DFT results

Compound, Symmetry, System, Functional, Remark, Defect formation energy at mid-gap [eV]
Ba2GaNbO6, Fm-3m, "Mg on Ga's site, in the growth that favours it most", r2SCAN with HSE06 band edges, -, -0.18
alpha-silver gallium oxide, -, "Mg(Ga) center, chemical potentials set by the host's decomposition products", r2SCAN with HSE06 band edges, -, 0.88
orthorhombic La₂NBr₂F, #72, "Br(F) center, at the allowed chemical potentials that minimize its formation energy", r2SCAN with HSE06 band edges, -, 1.48
Dion–Jacobson layered perovskite CsBa₂Ta₃O₁₀, -, "K(Ba) center, at the allowed chemical potentials that minimize its formation energy", r2SCAN with HSE06 band edges, further charges may be stable, 0.77
trigonal barium metatantalate (BaTa₂O₆), #162, "Ti(Ta) center, at the allowed chemical potentials that minimize its formation energy", r2SCAN with HSE06 band edges, -, -0.03
SnB4O7, Pmn21, "interstitial B, in the growth that favours it most", r2SCAN with HSE06 band edges, further charges may be stable, 4.64
orthorhombic barium hexafluorohafnate (BaHfF₆), #67, "Baᵢ center, at the allowed chemical potentials that minimize its formation energy", r2SCAN with HSE06 band edges, further charges may be stable, 0.40
Ba4Ga2O7, P21/c, "La on Ba's site, site 4e at 0.25 0.21 0.96, in the growth that favours it most", r2SCAN with HSE06 band edges, -, -0.53